At the DFT-PBEsol level, ScPt$_8$ (I4/mmm, No. 139) shows a bulk modulus K of 259 GPa.